Te substituting for S in 2H-TaS2 (space group P63/mmc) (1 in 16) was studied in optB88-vdW (remark: doubtful: the cells may differ in a second way, such as a distortion that only some of them made, so their differences needn't come from the stated change), where its DOS within ~0.4 eV of E_F equals 0.636 states/eV per atom.
Within r2SCAN+SOC, NbCuAl(110) surface (space group I4mm, tetragonal) (thickness t = 16.2 Å) is found to have a DOS within ~0.2 eV of E_F of 0.446 states/eV per atom.
ordered In0.4Al0.6P0.6As0.4 (space group Imm2, orthorhombic) was studied in r2SCAN+D3(BJ)-ATM (remark: doubtful), where its electron effective mass equals 0.39 m0.
A neutral missing Mo atom (VMo) in ZrMo2N3 (space group P63/mcm, hexagonal) (36-atom supercell, elemental reference states) was studied in HSE06 (remark: doubtful: it includes the strain energy of another functional's geometry), where its defect formation enthalpy ΔH_f equals 1.0 eV.